{"compound": "trigonal Mn2SnF6", "space_group": "P-31m, #162", "system": "(11-20) slab, 5.5-Å-thick slab", "method": "r2SCAN+rVV10", "remark": "doubtful: it includes the strain energy of another functional's geometry", "E_surf [J/m^2]": 0.40}